{"compound": "third TS of the aqueous VO(OH)2-OVO(OH)2 + HF reaction (V-O bond-breaking pathway, cluster model of V2O5)", "system": "3 further explicit waters, etchant at 1 mol/L, a path on which the metal first binds the new group; at this point: V-O breaks", "method": "ωB97M-V/SMD//B3LYP-D4", "V-O Wiberg bond order (bond to the leaving group)": 0.10, "intrinsic atomic orbital charge on the central V [e]": 1.47, "intrinsic atomic orbital charge on the leaving O [e]": -0.74}